DFT results

Crystal  Space group  Theory  Hole mass (harmonic mean over directions) [m_e]
Cs4BeP2  R-3m  BEEF-vdW  1.392
Bi2P2Te4IBr3  Cm  DFT (LDA)  0.613